formula; system; theory; remark; isotropic component of the boron-11 hyperfine interaction [MHz]; ¹¹B anisotropic hyperfine constant b (A∥ = a + 2b) [MHz]
c-BN; Mg incorporated on the B sublattice, charge +1, spin 1, about C3v symmetry, nucleus: B with 4 N at 1.51 to 1.58 Å, 1.51 Å from the atom with the most spin, mean of 3 alike; r2SCAN on HSE06 geometries; "probably depends on the cell's size; in a test radical the isotropic part was over 25% off the all-electron value"; -6.27; 0.36